Computed values

2H-SnS₂ was studied in HSE06, where its calculated smallest direct gap equals 2.672 eV. As measured, SnS2 (P-3m1) has a smallest direct gap of 2.88 eV (CdI2 type (C6), direct transition, optical absorption). Within PBE, the (111) surface of vacancy-ordered double perovskite Cs2SnCl6 (Fm-3m) (18.6 Å film) is found to have a calculated smallest direct gap of 2.652 eV. When bulk Cs2SnCl6 (vacancy-ordered double perovskite, Fm-3m) is measured, the band gap is 3.9 eV.